Q: What does DFT-r2SCAN give for interstitial O in a non-crystalline In-Ga-Zn mixed oxide (In:Ga:Zn = 2:1:2 by moles of metal) (charge -1, with O bonded to Zn at 1.96 Å, In at 2.10 Å, In at 2.11 Å, Zn at 2.11 Å) (remark: a learned potential made the glass)?
A: The q_Bader of that O is -1.29 e.